Calculated properties

Within GW (G0W0 from PBEsol), a 2D sheet of tetragonal LiO$_2$Cl [No. 138] (1 layer thick) (remark: doubtful) is found to have a computed minimum direct band gap of 7.342 eV. Within SCAN, trigonal TaNbN$_2$ [No. 164] is found to have a formation energy of -1.04 eV atom⁻¹. Within HSE06+D3, monoclinic WMoSSe$_3$ [No. 11] is found to have a computed band gap E$_g$ of 1.49 eV. Within PBEsol, monoclinic Cd$_2$Zn$_6$Se$_5$STe$_2$ [No. 8] is found to have a cell volume per atom of 24.7 Å^3/atom. The (100) surface of MgLaCuGa2 [I-4m2] (4.3 Å film) was studied in SG4, where its DOS within ~0.2 eV of E$_F$ equals 0.863 states/eV per atom. Within MS-PBEl, rhombohedral Sr$_4$Pd$_2$Au [No. 166] (remark: doubtful: it includes the strain energy of another functional's geometry) is found to have a formation energy of -0.47 eV atom⁻¹. Within BEEF-vdW, a (001) slab of monoclinic Fe$_3$Co$_2$Ni$_7$ [No. 5] (6.0 Å slab) (remark: doubtful: it includes the strain energy of another functional's geometry) is found to have a surface energy γ of 2.15 J/m2. Within v2-sregTM, a (10$\bar{1}$0) slab of hexagonal Nb$_2$Co$_3$Ge [No. 194] (12.6 Å slab) is found to have a DOS within ~0.2 eV of E$_F$ of 1.142 states/eV per atom. Within HSE06, a (001) slab of tetragonal VPd [No. 129] (11.9 Å slab) (remark: doubtful) is found to have a DOS within ~0.2 eV of E$_F$ of 1.001 states/eV per atom. The (110) surface of BaCuAs [I41md] (7.8 Å film) was studied in HSE06, where its computed band gap E$_g$ equals 1.04 eV. Within r2SCAN, the (010) surface of HfSnGe2O8 [Cmmm] (9.9 Å film) is found to have a computed minimum direct band gap of 2.071 eV. A (100)-oriented surface of InGaAl2O6 [C2/c, no. 15] (8.0 Å thick film) was studied in HSE06, where its computed minimum direct band gap equals 3.808 eV. Within sX-LDA, Ca4Zn2N2BiSb [I4/mmm] is found to have a computed band gap E$_g$ of 0.00 eV. monoclinic VTaO$_4$ [No. 14] was studied in GAM, where its DOS within ~0.4 eV of E$_F$ equals 0.422 states/eV per atom, its near-E$_F$ spin polarization equals 99.95 % and its largest local magnetic moment (spin contribution) equals 1.938 Bohr magnetons. Within HSE06, an iron-on-palladium substitution (FePd) in orthorhombic Pt$_5$Pd$_2$Zn [No. 55] (sublattice concentration 1/8) (remark: doubtful) is found to have a substitution energy E$_{sub}$ of -1.54 eV. A neutral Hf vacancy (site 1 of 3) in Hf5ZrN5 [C2/m] (44-atom cell) was studied in r2SCAN, where its average outward movement of the atoms coordinating the defect site equals 0.068 Å and its largest atomic shift in the host crystal equals 0.095 Å.